DFT results

crystal, space group, functional, a [Å], lattice constant b [Å], c-axis length [Å]
Ag2O7S2, P-1, DFT-PBEsol, 6.854, 6.923, 6.978